Na₃MnTi₂Te₆ [C2/m] was studied in r2SCAN+rVV10, where its avg. Bader vol. (Na) equals 9.9 Å3, its avg. Bader vol. (Mn) equals 13.6 Å3, its avg. Bader vol. (Ti) equals 11.7 Å3 and its avg. Bader vol. (Te) equals 42.5 Å3. Within r2SCAN meta-GGA, Ni3Pd3Se8 [R-3m] is found to have an avg. Bader vol. (Ni) of 13.2 Å3, an avg. Bader vol. (Pd) of 15.5 Å3 and an avg. Bader vol. (Se) of 22.8 Å3. Within r2SCAN+rVV10, C13H16N4O5 [Cc] is found to have an avg. Bader vol. (C) of 8.3 Å3, an avg. Bader vol. (H) of 4.7 Å3, an avg. Bader vol. (O) of 16.9 Å3 and an avg. Bader vol. (N) of 12.6 Å3. Within r2SCAN meta-GGA, MgZrPt [Pnma] is found to have an avg. Bader vol. (Mg) of 6.5 Å3, an avg. Bader vol. (Zr) of 15.2 Å3 and an avg. Bader vol. (Pt) of 35.9 Å3. Li₄ReO₅ [P1̄] was studied in r2SCAN meta-GGA, where its avg. Bader vol. (Li) equals 2.9 Å3, its avg. Bader vol. (Re) equals 9.3 Å3 and its avg. Bader vol. (O) equals 13.4 Å3. LiAcPd₂Ge₂ [P3̄m1] was studied in r2SCAN meta-GGA, where its avg. Bader vol. (Li) equals 3.3 Å3, its avg. Bader vol. (Ac) equals 26.5 Å3, its avg. Bader vol. (Pd) equals 22.4 Å3 and its avg. Bader vol. (Ge) equals 21.6 Å3. Within r2SCAN meta-GGA, ordered V₃W₀.₇₅Mo₀.₂₅ [P4/mmm] is found to have an avg. Bader vol. (V) of 11.9 Å3, an avg. Bader vol. (W) of 20.4 Å3 and an avg. Bader vol. (Mo) of 18.7 Å3. Hf₂SnF₁₁ [Ibam] was studied in r2SCAN meta-GGA, where its avg. Bader vol. (Hf) equals 9.6 Å3, its avg. Bader vol. (Sn) equals 12.7 Å3 and its avg. Bader vol. (F) equals 14.2 Å3. Li₄Ti₃V₃Sb₂O₁₆ [P1] was studied in r2SCAN+U, where its avg. Bader vol. (Li) equals 3.4 Å3, its avg. Bader vol. (Ti) equals 6.9 Å3, its avg. Bader vol. (V) equals 7.6 Å3, its avg. Bader vol. (Sb) equals 17.2 Å3 and its avg. Bader vol. (O) equals 14.3 Å3. LaPtZn [P-6m2] was studied in r2SCAN meta-GGA, where its avg. Bader vol. (La) equals 21.9 Å3, its avg. Bader vol. (Pt) equals 27.9 Å3 and its avg. Bader vol. (Zn) equals 17.6 Å3. BaAuScSe₃ [P2₁/m] was studied in r2SCAN+rVV10, where its avg. Bader vol. (Ba) equals 26.1 Å3, its avg. Bader vol. (Au) equals 21.9 Å3, its avg. Bader vol. (Sc) equals 10.8 Å3 and its avg. Bader vol. (Se) equals 31.0 Å3. Within r2SCAN meta-GGA, Sr₂AgGe [P2₁/m] is found to have an avg. Bader vol. (Sr) of 22.6 Å3, an avg. Bader vol. (Ag) of 36.2 Å3 and an avg. Bader vol. (Ge) of 40.6 Å3. Fe2CoGe [F-43m] was studied in r2SCAN meta-GGA, where its avg. Bader vol. (Fe) equals 10.7 Å3, its avg. Bader vol. (Co) equals 11.2 Å3 and its avg. Bader vol. (Ge) equals 13.5 Å3. Within r2SCAN meta-GGA, Cr₃Mn₂Ga₂ [R3̄m] is found to have an avg. Bader vol. (Cr) of 13.3 Å3, an avg. Bader vol. (Mn) of 13.3 Å3 and an avg. Bader vol. (Ga) of 16.2 Å3. Within r2SCAN+rVV10, KLi₂AsBr₆ [R3̄] is found to have an avg. Bader vol. (K) of 22.4 Å3, an avg. Bader vol. (Li) of 3.8 Å3, an avg. Bader vol. (As) of 15.6 Å3 and an avg. Bader vol. (Br) of 37.8 Å3. quasi-skutterudite Ca₃Co₄Sn₁₃ was studied in r2SCAN meta-GGA, where its avg. Bader vol. (Ca) equals 14.1 Å3, its avg. Bader vol. (Co) equals 16.0 Å3 and its avg. Bader vol. (Sn) equals 25.5 Å3. Cu₃Si [Cmcm] was studied in r2SCAN meta-GGA, where its avg. Bader vol. (Cu) equals 11.1 Å3 and its avg. Bader vol. (Si) equals 13.3 Å3. CaZrBi [P4/nmm] was studied in r2SCAN+rVV10, where its avg. Bader vol. (Ca) equals 15.2 Å3, its avg. Bader vol. (Zr) equals 22.6 Å3 and its avg. Bader vol. (Bi) equals 44.7 Å3. Ca5YPd6 [Cmmm] was studied in r2SCAN meta-GGA, where its avg. Bader vol. (Ca) equals 13.6 Å3, its avg. Bader vol. (Y) equals 15.3 Å3 and its avg. Bader vol. (Pd) equals 29.2 Å3. Sc₃RuGaAl₂Ge₂ [Amm2] was studied in r2SCAN meta-GGA, where its avg. Bader vol. (Sc) equals 11.5 Å3, its avg. Bader vol. (Ru) equals 30.4 Å3, its avg. Bader vol. (Ga) equals 17.3 Å3, its avg. Bader vol. (Al) equals 9.1 Å3 and its avg. Bader vol. (Ge) equals 28.0 Å3. Ga₂PbAt₆ [R3] was studied in r2SCAN+rVV10, where its avg. Bader vol. (Ga) equals 19.0 Å3, its avg. Bader vol. (Pb) equals 29.1 Å3 and its avg. Bader vol. (At) equals 52.9 Å3. LaIn [P4/mmm] was studied in r2SCAN meta-GGA, where its avg. Bader vol. (La) equals 26.2 Å3 and its avg. Bader vol. (In) equals 35.1 Å3. NpIBrF [R3m] was studied in r2SCAN+rVV10, where its avg. Bader vol. (Np) equals 19.9 Å3, its avg. Bader vol. (I) equals 43.9 Å3, its avg. Bader vol. (Br) equals 36.4 Å3 and its avg. Bader vol. (F) equals 11.5 Å3. Y₂Fe₂Si₂C [C2/m] was studied in r2SCAN meta-GGA, where its avg. Bader vol. (Y) equals 14.6 Å3, its avg. Bader vol. (Fe) equals 13.6 Å3, its avg. Bader vol. (Si) equals 19.9 Å3 and its avg. Bader vol. (C) equals 13.5 Å3.